[DD-PBE0] Cl_O in low-density a-InGaZnO4 (4.75 g/cm³), mean over sites (remark: a learned potential made the glass; not checked against measurements; the sites that gave a value needn't be typical): reaction energy ΔE for V_O (charge 0) + ½Cl2 → filled site (charge +1) with EF at the conduction band minimum (negative if favourable) = -1.32 eV, reaction energy ΔE for V_O (charge +2) + ½Cl2 → filled site (charge +1) with EF at the conduction band minimum (negative if favourable) = -3.35 eV
[HSE06 (relaxed in HSE06)] substitutional fluorine impurity (F_O) in an amorphous oxide of In and Ga in the atomic ratio 1:5, at an O site originally bonded to Ga at 1.84 Å, Ga at 1.84 Å, Ga at 1.92 Å (remark: a learned potential made the glass; not checked against measurements; one site in one model): reaction energy ΔE for V_O (charge 0) + ½F2 → filled site (charge +1) with EF at the conduction band minimum (negative if favourable) = -3.37 eV, reaction energy ΔE for V_O (charge +2) + ½F2 → filled site (charge +1) with EF at the conduction band minimum (negative if favourable) = -5.13 eV
[HSE06 hybrid DFT] chlorine incorporated in place of oxygen in an amorphous oxide of In, Ga and Zn in the atomic ratio 10:1:1, mean over sites (remark: a learned potential made the glass; not checked against measurements; the sites that gave a value needn't be typical): reaction energy ΔE for V_O (charge 0) + ½Cl2 → filled site (charge +1) with EF at the conduction band minimum (negative if favourable) = -1.77 eV, reaction energy ΔE for V_O (charge +2) + ½Cl2 → filled site (charge +1) with EF at the conduction band minimum (negative if favourable) = -1.40 eV
[HISS] substitutional chlorine impurity (Cl_O) in an amorphous oxide of In and Zn in the atomic ratio 1:2, at an O site originally bonded to Zn at 1.92 Å, Zn at 1.99 Å, Zn at 2.08 Å, In at 2.10 Å (remark: a learned potential made the glass; not checked against measurements; one site in one model): reaction energy ΔE for V_O (charge 0) + ½Cl2 → filled site (charge +1) with EF at the conduction band minimum (negative if favourable) = -1.46 eV, reaction energy ΔE for V_O (charge +2) + ½Cl2 → filled site (charge +1) with EF at the conduction band minimum (negative if favourable) = -1.91 eV
[HSE06 (relaxed in HSE06)] substitutional nitrogen impurity (N_O) in an amorphous oxide of In and Zn in the atomic ratio 1:3, at an O site originally bonded to Zn at 1.92 Å, Zn at 1.96 Å, Zn at 1.99 Å, Zn at 2.02 Å (remark: a learned potential made the glass; not checked against measurements, and a related check on crystals missed; one site in one model): reaction energy ΔE for V_O (charge 0) + ½N2 → filled site (charge -1) with EF at the conduction band minimum (negative if favourable) = 1.17 eV, reaction energy ΔE for V_O (charge +2) + ½N2 → filled site (charge -1) with EF at the conduction band minimum (negative if favourable) = 1.87 eV
[HSE06 (relaxed in HSE06)] N on O's site in amorphous In-Ga-Zn oxide (In:Ga:Zn = 4:2:3), mean over sites (remark: a learned potential made the glass; not checked against measurements, and a related check on crystals missed; the sites that gave a value needn't be typical): reaction energy ΔE for V_O (charge +2) + ½N2 → filled site (charge -1) with EF at the conduction band minimum (negative if favourable) = 0.53 eV
[HISS] nitrogen incorporated in place of oxygen in an amorphous oxide of In, Ga and Zn in the atomic ratio 3:2:1, at an O site originally bonded to Ga at 1.85 Å, Ga at 1.97 Å, In at 2.25 Å, In at 2.63 Å (remark: a learned potential made the glass; not checked against measurements, and a related check on crystals missed; one site in one model; includes a lasting rearrangement of the glass): reaction energy ΔE for V_O (charge 0) + ½N2 → filled site (charge -1) with EF at the conduction band minimum (negative if favourable) = -0.89 eV, reaction energy ΔE for V_O (charge +2) + ½N2 → filled site (charge -1) with EF at the conduction band minimum (negative if favourable) = -1.20 eV
[HSE06 hybrid DFT] substitutional fluorine impurity (F_O) in an amorphous oxide of In and Zn in the atomic ratio 2:1, at an O site originally bonded to In at 2.10 Å, In at 2.18 Å, In at 2.26 Å, In at 2.26 Å (remark: a learned potential made the glass; not checked against measurements; one site in one model): reaction energy ΔE for V_O (charge 0) + ½F2 → filled site (charge +1) with EF at the conduction band minimum (negative if favourable) = -4.86 eV, reaction energy ΔE for V_O (charge +2) + ½F2 → filled site (charge +1) with EF at the conduction band minimum (negative if favourable) = -4.08 eV
[DD-PBE0] F on O's site in amorphous In-Ga-Zn oxide (In:Ga:Zn = 2:1:1), at an O site originally bonded to Ga at 1.83 Å, Ga at 1.88 Å, In at 2.12 Å (remark: a learned potential made the glass; not checked against measurements; one site in one model): reaction energy ΔE for V_O (charge 0) + ½F2 → filled site (charge +1) with EF at the conduction band minimum (negative if favourable) = -3.94 eV, reaction energy ΔE for V_O (charge +2) + ½F2 → filled site (charge +1) with EF at the conduction band minimum (negative if favourable) = -4.08 eV
[r2SCAN meta-GGA] substitutional fluorine impurity (F_O) in an amorphous oxide of Ga and Zn in the atomic ratio 1:2, at an O site originally bonded to Zn at 1.90 Å, Zn at 1.92 Å, Zn at 1.95 Å, Zn at 2.04 Å (remark: a learned potential made the glass; not checked against measurements; one site in one model): reaction energy ΔE for V_O (charge 0) + ½F2 → filled site (charge +1) with EF at the conduction band minimum (negative if favourable) = -4.21 eV, reaction energy ΔE for V_O (charge +2) + ½F2 → filled site (charge +1) with EF at the conduction band minimum (negative if favourable) = -4.44 eV
[HSE06 hybrid DFT] nitrogen incorporated in place of oxygen in an amorphous oxide of In, Ga and Zn in the atomic ratio 2:1:2, at an O site originally bonded to Ga at 1.90 Å, Zn at 2.05 Å, Zn at 2.05 Å, Zn at 2.05 Å (remark: a learned potential made the glass; not checked against measurements, and a related check on crystals missed; one site in one model): reaction energy ΔE for V_O (charge 0) + ½N2 → filled site (charge -1) with EF at the conduction band minimum (negative if favourable) = -0.09 eV, reaction energy ΔE for V_O (charge +2) + ½N2 → filled site (charge -1) with EF at the conduction band minimum (negative if favourable) = 0.82 eV
[HSE06 (relaxed in HSE06)] fluorine incorporated in place of oxygen in an amorphous oxide of In, Ga and Zn in the atomic ratio 1:3:6, at an O site originally bonded to In at 2.12 Å, Zn at 2.15 Å, In at 2.29 Å, In at 2.41 Å (remark: a learned potential made the glass; not checked against measurements; one site in one model): reaction energy ΔE for V_O (charge 0) + ½F2 → filled site (charge +1) with EF at the conduction band minimum (negative if favourable) = -4.27 eV, reaction energy ΔE for V_O (charge +2) + ½F2 → filled site (charge +1) with EF at the conduction band minimum (negative if favourable) = -4.35 eV
[HISS] F on O's site in amorphous In-Ga oxide (In:Ga = 2:1), at an O site originally bonded to Ga at 1.85 Å, In at 2.17 Å, In at 2.18 Å, Ga at 2.23 Å (remark: a learned potential made the glass; not checked against measurements; one site in one model): reaction energy ΔE for V_O (charge 0) + ½F2 → filled site (charge +1) with EF at the conduction band minimum (negative if favourable) = -4.52 eV, reaction energy ΔE for V_O (charge +2) + ½F2 → filled site (charge +1) with EF at the conduction band minimum (negative if favourable) = -4.61 eV
[HSE06 hybrid DFT] substitutional nitrogen impurity (N_O) in an amorphous oxide of In and Zn in the atomic ratio 1:5, mean over sites (remark: a learned potential made the glass; not checked against measurements, and a related check on crystals missed; the sites that gave a value needn't be typical): reaction energy ΔE for V_O (charge 0) + ½N2 → filled site (charge -1) with EF at the conduction band minimum (negative if favourable) = 0.64 eV, reaction energy ΔE for V_O (charge +2) + ½N2 → filled site (charge -1) with EF at the conduction band minimum (negative if favourable) = 0.96 eV
[DD-PBE0] substitutional chlorine impurity (Cl_O) in an amorphous oxide of In and Ga in the atomic ratio 3:1, at an O site originally bonded to In at 2.06 Å, In at 2.07 Å, In at 2.10 Å (remark: a learned potential made the glass; not checked against measurements; one site in one model): reaction energy ΔE for V_O (charge 0) + ½Cl2 → filled site (charge +1) with EF at the conduction band minimum (negative if favourable) = -1.57 eV, reaction energy ΔE for V_O (charge +2) + ½Cl2 → filled site (charge +1) with EF at the conduction band minimum (negative if favourable) = -1.54 eV
[HISS] Cl on O's site in amorphous In-Ga-Zn oxide (In:Ga:Zn = 1:3:2), at an O site originally bonded to Ga at 1.82 Å, Ga at 1.88 Å, Zn at 1.94 Å (remark: a learned potential made the glass; not checked against measurements; one site in one model): reaction energy ΔE for V_O (charge 0) + ½Cl2 → filled site (charge +1) with EF at the conduction band minimum (negative if favourable) = -1.10 eV, reaction energy ΔE for V_O (charge +2) + ½Cl2 → filled site (charge +1) with EF at the conduction band minimum (negative if favourable) = -3.37 eV
[DD-PBE0] nitrogen incorporated in place of oxygen in an amorphous oxide of In, Ga and Zn in the atomic ratio 1:4:1, at an O site originally bonded to Ga at 1.83 Å, Ga at 1.92 Å, Ga at 2.15 Å (remark: a learned potential made the glass; not checked against measurements, and a related check on crystals missed; one site in one model): reaction energy ΔE for V_O (charge 0) + ½N2 → filled site (charge -1) with EF at the conduction band minimum (negative if favourable) = -1.02 eV, reaction energy ΔE for V_O (charge +2) + ½N2 → filled site (charge -1) with EF at the conduction band minimum (negative if favourable) = -2.29 eV
[r2SCAN meta-GGA] fluorine incorporated in place of oxygen in an amorphous oxide of In, Ga and Zn in the atomic ratio 5:1:6, at an O site originally bonded to Zn at 1.97 Å, In at 2.05 Å, In at 2.12 Å, Zn at 2.33 Å (remark: a learned potential made the glass; not checked against measurements; one site in one model): reaction energy ΔE for V_O (charge 0) + ½F2 → filled site (charge +1) with EF at the conduction band minimum (negative if favourable) = -4.46 eV, reaction energy ΔE for V_O (charge +2) + ½F2 → filled site (charge +1) with EF at the conduction band minimum (negative if favourable) = -3.94 eV
[HSE06 hybrid DFT] fluorine incorporated in place of oxygen in an amorphous oxide of In, Ga and Zn in the atomic ratio 1:1:2, at an O site originally bonded to Zn at 1.93 Å, Zn at 2.01 Å, In at 2.08 Å, Zn at 2.11 Å (remark: a learned potential made the glass; not checked against measurements; one site in one model): reaction energy ΔE for V_O (charge 0) + ½F2 → filled site (charge +1) with EF at the conduction band minimum (negative if favourable) = -3.55 eV, reaction energy ΔE for V_O (charge +2) + ½F2 → filled site (charge +1) with EF at the conduction band minimum (negative if favourable) = -4.39 eV
[HSE06 (relaxed in HSE06)] N on O's site in amorphous In-Ga oxide (In:Ga = 1:2), at an O site originally bonded to Ga at 1.83 Å, In at 2.06 Å, In at 2.15 Å (remark: a learned potential made the glass; not checked against measurements, and a related check on crystals missed; one site in one model): reaction energy ΔE for V_O (charge 0) + ½N2 → filled site (charge -1) with EF at the conduction band minimum (negative if favourable) = -0.29 eV, reaction energy ΔE for V_O (charge +2) + ½N2 → filled site (charge -1) with EF at the conduction band minimum (negative if favourable) = -0.72 eV
[DD-PBE0] fluorine incorporated in place of oxygen in an amorphous oxide of In, Ga and Zn in the atomic ratio 3:1:1, at an O site originally bonded to In at 2.09 Å, In at 2.12 Å, In at 2.15 Å (remark: a learned potential made the glass; not checked against measurements; one site in one model): reaction energy ΔE for V_O (charge +2) + ½F2 → filled site (charge +1) with EF at the conduction band minimum (negative if favourable) = -4.65 eV
[r2SCAN meta-GGA] substitutional chlorine impurity (Cl_O) in an amorphous oxide of In and Zn in the atomic ratio 1:1, at an O site originally bonded to Zn at 1.96 Å, In at 2.09 Å, In at 2.14 Å, Zn at 2.22 Å (remark: a learned potential made the glass; not checked against measurements; one site in one model): reaction energy ΔE for V_O (charge 0) + ½Cl2 → filled site (charge +1) with EF at the conduction band minimum (negative if favourable) = -2.85 eV, reaction energy ΔE for V_O (charge +2) + ½Cl2 → filled site (charge +1) with EF at the conduction band minimum (negative if favourable) = -1.64 eV
[r2SCAN meta-GGA] nitrogen incorporated in place of oxygen in an amorphous oxide of In, Ga and Zn in the atomic ratio 1:2:1, at an O site originally bonded to Ga at 1.82 Å, Ga at 1.85 Å, Ga at 2.09 Å (remark: a learned potential made the glass; not checked against measurements, and a related check on crystals missed; one site in one model): reaction energy ΔE for V_O (charge 0) + ½N2 → filled site (charge -1) with EF at the conduction band minimum (negative if favourable) = 0.16 eV, reaction energy ΔE for V_O (charge +2) + ½N2 → filled site (charge -1) with EF at the conduction band minimum (negative if favourable) = -0.50 eV
[HSE06 (relaxed in HSE06)] F on O's site in amorphous Ga-Zn oxide (Ga:Zn = 1:1), at an O site originally bonded to Ga at 1.83 Å, Zn at 1.97 Å, Zn at 2.07 Å, Zn at 2.31 Å (remark: a learned potential made the glass; not checked against measurements; one site in one model): reaction energy ΔE for V_O (charge 0) + ½F2 → filled site (charge +1) with EF at the conduction band minimum (negative if favourable) = -3.97 eV, reaction energy ΔE for V_O (charge +2) + ½F2 → filled site (charge +1) with EF at the conduction band minimum (negative if favourable) = -5.97 eV
[r2SCAN meta-GGA] substitutional chlorine impurity (Cl_O) in an amorphous oxide of In and Ga in the atomic ratio 1:1, at an O site originally bonded to Ga at 1.85 Å, Ga at 1.88 Å, Ga at 2.04 Å (remark: a learned potential made the glass; not checked against measurements; one site in one model): reaction energy ΔE for V_O (charge 0) + ½Cl2 → filled site (charge +1) with EF at the conduction band minimum (negative if favourable) = -2.28 eV, reaction energy ΔE for V_O (charge +2) + ½Cl2 → filled site (charge +1) with EF at the conduction band minimum (negative if favourable) = -1.61 eV
[HSE06 (relaxed in HSE06)] N on O's site in amorphous In-Ga-Zn oxide (In:Ga:Zn = 4:1:1), at an O site originally bonded to In at 2.14 Å, In at 2.18 Å, In at 2.24 Å, In at 2.40 Å (remark: a learned potential made the glass; not checked against measurements, and a related check on crystals missed; one site in one model): reaction energy ΔE for V_O (charge 0) + ½N2 → filled site (charge -1) with EF at the conduction band minimum (negative if favourable) = 0.82 eV, reaction energy ΔE for V_O (charge +2) + ½N2 → filled site (charge -1) with EF at the conduction band minimum (negative if favourable) = 0.34 eV
[r2SCAN meta-GGA] nitrogen incorporated in place of oxygen in an amorphous oxide of In, Ga and Zn in the atomic ratio 1:1:4, at an O site originally bonded to Ga at 1.84 Å, Zn at 1.99 Å, In at 2.18 Å, Zn at 2.25 Å (remark: a learned potential made the glass; not checked against measurements, and a related check on crystals missed; one site in one model): reaction energy ΔE for V_O (charge 0) + ½N2 → filled site (charge -1) with EF at the conduction band minimum (negative if favourable) = -0.03 eV, reaction energy ΔE for V_O (charge +2) + ½N2 → filled site (charge -1) with EF at the conduction band minimum (negative if favourable) = -0.03 eV
[HSE06 hybrid DFT] substitutional fluorine impurity (F_O) in an amorphous oxide of In and Zn in the atomic ratio 5:1, at an O site originally bonded to In at 2.08 Å, In at 2.13 Å, In at 2.17 Å, In at 2.27 Å (remark: a learned potential made the glass; not checked against measurements; one site in one model; includes a lasting rearrangement of the glass): reaction energy ΔE for V_O (charge 0) + ½F2 → filled site (charge +1) with EF at the conduction band minimum (negative if favourable) = -4.89 eV, reaction energy ΔE for V_O (charge +2) + ½F2 → filled site (charge +1) with EF at the conduction band minimum (negative if favourable) = -4.07 eV
[r2SCAN meta-GGA] nitrogen incorporated in place of oxygen in an amorphous oxide of In, Ga and Zn in the atomic ratio 2:3:1, at an O site originally bonded to Ga at 1.88 Å, Ga at 2.02 Å, Zn at 2.12 Å, In at 2.22 Å (remark: a learned potential made the glass; not checked against measurements, and a related check on crystals missed; one site in one model): reaction energy ΔE for V_O (charge 0) + ½N2 → filled site (charge -1) with EF at the conduction band minimum (negative if favourable) = -0.62 eV, reaction energy ΔE for V_O (charge +2) + ½N2 → filled site (charge -1) with EF at the conduction band minimum (negative if favourable) = 0.22 eV